DFT results

Task: estimate the r2SCAN meta-GGA result for a Ga atom (bonded to 5 O; 3.15 Å from the defect) at an O vacancy with one H 2.9 Å away (charge -1; as H on metal; the missing O was bonded to 3 In and 1 Zn; the metals nearest to the vacant site are In at 1.9 Å, In at 2.1 Å, Zn at 2.2 Å, In at 2.2 Å and In at 3.6 Å) in amorphous 4:1:1 indium-gallium-zinc oxide (remark: not checked against measurements; a learned potential made the glass; it may ionize in a larger cell; metals trap two of the electrons, and in HSE06 such forms are almost never as stable as charge +1; without the cell's charged background, about 0.2 eV higher per unit of positive charge; with the core hole its sign may differ).
Answer: Ga 1s binding energy shift in the initial-state approximation, relative to the Ga mean in the pristine film 0.22 eV and initial-state Ga 1s core-level shift (CLS) from the same atom's binding energy in the pristine structure 0.03 eV

Q: What does r2SCAN meta-GGA give for a Ga atom (bonded to 4 O; to 5 O without the defect; 3.80 Å from the defect) at interstitial H (charge -1; as a hydroxyl; nearest metals In at 2.4 Å, In at 2.5 Å, In at 2.5 Å, In at 2.6 Å and Ga at 3.0 Å) in amorphous In-Ga-O with In:Ga = 2:1 (remark: not checked against measurements; a learned potential made the glass; metals trap two of the electrons, and in HSE06 such forms are almost never as stable as charge +1; includes a lasting rearrangement of the glass; without the cell's charged background, about 0.2 eV higher per unit of positive charge; with the core hole its sign may differ)?
A: The Ga 1s binding energy shift in the initial-state approximation, relative to the Ga mean in the pristine film is 0.27 eV and the initial-state Ga 1s core-level shift (CLS) from the same atom's binding energy in the pristine structure is 0.10 eV.

Q: What does r2SCAN meta-GGA give for a Ga atom (bonded to 5 O; 3.42 Å from the defect) at interstitial H (charge -1; as H on metal; nearest metals Ga at 1.7 Å, Ga at 1.9 Å, In at 3.3 Å, Ga at 3.4 Å and Ga at 3.4 Å) in amorphous In-Ga oxide (In:Ga = 1:2) (remark: not checked against measurements; a learned potential made the glass; usually not the lowest form at this charge; without the cell's charged background, about 0.2 eV higher per unit of positive charge; with the core hole its sign may differ)?
A: The Ga 1s binding energy shift in the initial-state approximation, relative to the Ga mean in the pristine film is -0.19 eV and the initial-state Ga 1s core-level shift (CLS) from the same atom's binding energy in the pristine structure is -0.14 eV.

Q: What does r2SCAN meta-GGA give for a Ga atom (with a share of the trapped electrons; neighbours O at 1.89, 1.90 and 1.97 Å; nearest metal Ga at 2.43 Å; 1.75 Å from the defect) at an O vacancy holding one H (charge -1; as H on metal; the missing O was bonded to 3 Ga; nearest metals Ga at 1.2 Å, Ga at 1.8 Å, Ga at 2.8 Å, Ga at 2.9 Å and Zn at 3.5 Å) in amorphous Ga-Zn-O with Ga:Zn = 2:1 (remark: not checked against measurements; a learned potential made the glass; metals trap two of the electrons; without the cell's charged background, about 0.2 eV higher per unit of positive charge; with the core hole its sign may differ)?
A: The Ga 1s binding energy shift in the initial-state approximation, relative to the Ga mean in the pristine film is -0.03 eV and the initial-state Ga 1s core-level shift (CLS) from the same atom's binding energy in the pristine structure is -0.07 eV.